Simulation summary

| Crystal | System | Method | Remark | Minimum principal component of the elastic dipole tensor for q = 0 (positive = expansive) [eV] | P2 (q = 0), elastic dipole tensor eigenvalue with P1 ≤ P2 ≤ P3 (positive for expansion) [eV] | Maximum eigenvalue of the elastic dipole tensor Pij for q = 0 (positive = expansive) [eV] |
|---|---|---|---|---|---|---|
| 4H-SiC | (Cᵢ + Hᵢ) complex, in its lowest form at each charge | hybrid DFT (HSE06) | not checked against measurements | 12.7 | 14.5 | 34.8 |